Computed values

compound	space group	theory	result
C$_8$H$_7$F$_3$O	P2$_1$2$_1$2$_1$, No. 19	r2SCAN+rVV10	C 2p electron count per atom (filled states) 2.7; DOS-weighted average of E − E$_{VBM}$ over occupied C 2p states -4.56 eV; H 1s electron count per atom (filled states) 0.6; DOS-weighted average of E − E$_{VBM}$ over occupied H 1s states -5.40 eV; O 2p electron count per atom (filled states) 4.7; DOS-weighted average of E − E$_{VBM}$ over occupied O 2p states -4.35 eV
CuC$_3$N$_7$H$_4$	P-1, No. 2	r2SCAN+rVV10	Cu 3d electron count per atom (filled states) 9.3; DOS-weighted average of E − E$_{VBM}$ over occupied Cu 3d states -2.28 eV; C 2p electron count per atom (filled states) 2.7; DOS-weighted average of E − E$_{VBM}$ over occupied C 2p states -5.70 eV; N 2p electron count per atom (filled states) 3.2; DOS-weighted average of E − E$_{VBM}$ over occupied N 2p states -5.16 eV
CaNiTa$_2$N$_4$	Cmcm, No. 63	r²SCAN	Ni 3d electron count per atom (filled states) 8.6; barycentre of the filled part of the Ni 3d band referenced to the Fermi energy -2.64 eV; Ta 5d electron count per atom (filled states) 3.0; barycentre of the filled part of the Ta 5d band referenced to the Fermi energy -4.80 eV; N 2p electron count per atom (filled states) 4.3; barycentre of the filled part of the N 2p band referenced to the Fermi energy -4.78 eV
C$_{26}$H$_{24}$Cl$_2$N$_8$NiO$_{10}$S$_2$	P-1, No. 2	r2SCAN+rVV10	Cl 3p electron count per atom (filled states) 1.4; DOS-weighted average of E − E$_{VBM}$ over occupied Cl 3p states -8.25 eV